With LAK on r²SCAN geometries, we obtain for InP (space group F-43m) doped with S to 1.2×10²¹ cm⁻³ (6.25% substitution of P) (periodic array of neutral dopants, at the undoped r2SCAN+rVV10 lattice, no spin-orbit coupling) (remark: the same calculation in HSE06 missed its lab check) a rise of the absorption edge (undoped host with as many electrons in rigid bands) of 1.008 eV, an optical effective mass (undoped host with as many electrons in rigid bands) of 0.326 m_e and a unscreened plasma energy (undoped host with as many electrons in rigid bands) of 2.28 eV. With HSE06 on r²SCAN geometries, we obtain for InP (space group F-43m) doped with C to 1.2×10²¹ cm⁻³ (6.25% substitution of P) (periodic array of neutral dopants, at the undoped r2SCAN+rVV10 lattice, no spin-orbit coupling) (remark: this method missed its lab check) a rise of the absorption edge (undoped host with as many holes in rigid bands) of 0.536 eV, an optical effective mass (undoped host with as many holes in rigid bands) of 0.522 m_e and a unscreened plasma energy (undoped host with as many holes in rigid bands) of 1.80 eV. With TASK on r²SCAN geometries, we obtain for InAs (space group F-43m) doped with Mg to 1.1×10²¹ cm⁻³ (6.25% substitution of In) (periodic array of neutral dopants, at the undoped r2SCAN+rVV10 lattice, no spin-orbit coupling) (remark: the same calculation in HSE06 missed its lab check) a rise of the absorption edge (undoped host with as many holes in rigid bands) of 0.574 eV, an optical effective mass (undoped host with as many holes in rigid bands) of 0.484 m_e and a unscreened plasma energy (undoped host with as many holes in rigid bands) of 1.78 eV.